Simulation summary

With r2SCAN-D4//ωB97X-D3(BJ), we obtain for the formation of the Cu(NH3)⁺/Cl⁻ ion pair in electron collisions with free CuCl(NH3) molecules (remark: not checked against measurements) a thermochemical threshold energy at 0 K of 7.52 eV.

With r2SCAN meta-GGA, we obtain for the Ti interstitial (Ti_i) in orthorhombic hafnium(IV) oxide (space group Pca21, no. 29) a distance from the Ti atom to its nearest neighbour, O (charge +4) of 1.88 Å, a distance from the Ti atom to its nearest neighbour, O (charge +3) of 1.93 Å, a distance from the Ti atom to its nearest neighbour, O (charge +2) of 1.95 Å, a distance from the Ti atom to its nearest neighbour, O (charge +1) of 1.97 Å, a distance from the Ti atom to its nearest neighbour, O (charge 0) of 2.04 Å and a distance from the Ti atom to its nearest neighbour, O (charge -2) of 2.05 Å.

Calculations on V_O in amorphous In-Ga-O (In:Ga = 1:1 at. ratio) (180-atom supercell, sample 8, EF at the CBM, referenced to ½O2) with r2SCAN meta-GGA (remark: a learned potential made the glass; not checked against measurements; corrected for the glass's own relaxation) yield a formation energy at the most stable site (charge +2) of 1.72 eV.

Calculations on a single Mo adatom on two layers of pseudomorphic Co on Cu(100) with DFT (PBEsol) (remark: functionals disagree on its spin; the added element's arrangement is assumed) yield a distance to the nearest Co atom (at the easiest hop's saddle) of 2.09 Å, a height above the clean surface's outermost atom (at the easiest hop's saddle) of 1.40 Å, a Bader charge (at the easiest hop's saddle) of 0.41 e and a magnitude of its Hirshfeld spin moment (at the easiest hop's saddle) of 0.99 μB.

With LAK on r2SCAN geometries, we obtain for a Zn atom (bonded to 3 O and 1 H; to 4 O without the defect; 1.82 Å from the defect) at an O vacancy holding one H (charge -1; as H on metal; the missing O was bonded to 1 In, 1 Ga and 2 Zn; nearest metals Zn at 2.0 Å, Ga at 2.0 Å, In at 2.1 Å, Zn at 2.3 Å and Zn at 3.4 Å) in amorphous In-Ga-Zn oxide (In:Ga:Zn = 1:1:2) (remark: such values missed their lab check; a learned potential made the glass; it may ionize in a larger cell; metals trap two of the electrons, and in HSE06 such forms are almost never as stable as charge +1) a quadrupole coupling C_Q of ⁶⁷Zn of 26.1 MHz.

With DD-r2SCAN, we obtain for Pd on Si's site in alpha-quartz SiO2 (space group P3221) (net spin 0 μB at charge -2 and 1 μB at charge -3) (remark: a lower electronic state was found; an unsure charge correction; a lower state was found; such values missed their lab check) a relaxation energy (charge -2, from the geometry of charge -3) of 1.91 eV and a relaxation energy (charge -3, from the geometry of charge -2) of 1.89 eV.

With DD-RSH-CAM, we obtain for Zn on Al's site in Al7BN8 (space group Cm) (an ordered alloy, on the 4b site with 4 N neighbours at a mean 1.90 Å) (remark: a charge may not be stable; the carriers may be the host's own; a further charge may be stable; this method missed its lab check) a lowest stable charge of -3 e.

Calculations on the OH⁻-induced splitting of the Si–N bond of the water-solvated silicon nitride cluster SiF3-N(SiH3)2 (1 M etchant, 3 more waters treated explicitly, associative channel) with PBE0-D3(BJ)/SMD//B3LYP-D4 (remark: this method missed its lab check; the change with temperature is unreliable; ωB97M-V's Si-N barriers are far below those from measured etch rates) yield a log10 of the Eyring rate per bond in s⁻¹ (80 °C, 1 mol/L of etchant) of 0.5.

With DFT (PBEsol), we obtain for the Σ53 (6-41)[11-2] symmetric tilt grain boundary in bcc W (remark: the same calculation in r2SCAN missed its lab check) a grain boundary energy of 2.756 J/m².

Calculations on the reaction PhNMe2 → C8H10N* + H* (by C-H scission; PhNMe2 = N,N-dimethylaniline) on bare Ru(0001) surface (1.01 nm² surface unit cell) with optB88-vdW//r2SCAN+rVV10 (remark: r2SCAN+rVV10 missed its lab check on barriers) yield an activation barrier (from the adsorbed state) of 0.82 eV and a transition-state energy (relative to the separated reactants) of -2.04 eV.

Calculations on orthorhombic LaSn (space group Cmcm, no. 63) (at the r2SCAN equilibrium geometry, lattice constants ordered c < a < b) with r2SCAN+SOC yield a mean Fermi velocity of 3.92 ×10⁵ m/s.

With a collision-limit estimate on ωB97M-V//PBE0-D3(BJ), we obtain for the gas-phase reaction Zr(NMe2)2 → Zr(NMe2) + NMe2 (remark: not checked against measurements; spin-contaminated; a ground state's spin is unsure) a log10 of an upper bound on the high-pressure rate constant in s⁻¹ (200 °C) of -21.0, a log10 of an upper bound on the high-pressure rate constant in s⁻¹ (300 °C) of -13.9 and a log10 of an upper bound on the high-pressure rate constant in s⁻¹ (400 °C) of -9.0.

Calculations on an O atom (neighbours Zn at 1.88 Å (which has 3 O), Zn at 1.94 Å (4 O), In at 2.12 Å (4 O); 2.99 Å from the defect) at an O vacancy (charge +1; the missing O was bonded to 3 In; nearest metals In at 2.2 Å, In at 2.3 Å, In at 3.0 Å, Zn at 3.2 Å and In at 3.7 Å) in underdense amorphous InGaZnO4 of density 4.75 g/cm³ with r2SCAN meta-GGA (remark: not checked against measurements; a learned potential made the glass; this form is never the stable one in HSE06) yield an isotropic ¹⁷O hyperfine coupling of -75.7 MHz, a principal ¹⁷O hyperfine value (smallest in size) of -68.7 MHz, a principal ¹⁷O hyperfine value (middle in size) of -68.8 MHz and a principal ¹⁷O hyperfine value (largest in size) of -89.6 MHz.

With PBE0-D3(BJ)//ωB97X-D3(BJ), we obtain for gaseous MoO(Me-amd)2 (name: bis(N,N'-dimethylacetamidinato)oxomolybdenum) (remark: not checked against measurements; the ion is at best metastable; a dipole-bound anion wouldn't show in this basis) an adiabatic electron affinity of -0.50 eV.

With DFT (PBEsol), we obtain for interstitial O at the asymmetric 48.9° grain boundary (1 -4 0)/(-10 -2 7) (Σ51) in bcc Mo (site ranked 2 of 121 from the most stable by a learned potential, 0.81 solute atoms per nm²) (remark: not checked against measurements) a segregation energy from its most stable site in bulk Mo (negative if bound) of -2.70 eV.

With HSE06 on r2SCAN geometries, we obtain for the recoil ejection of SiH2 from the surface of Si(111), with one H on each top Si atom, then modified (added H: 10.4 per nm²) (SiH2 recoiling as a unit along the outward normal, bound to the surface by 2 Si–Si bonds, its Si initially 1.48 Å below the uppermost atom, 1.15 nm² supercell at 0 K) (remark: the same calculation in r2SCAN missed its lab check on differences between elements' cohesive energies) a frozen-atom removal energy (to take neutral SiH2 far away with every atom frozen) of 5.37 eV.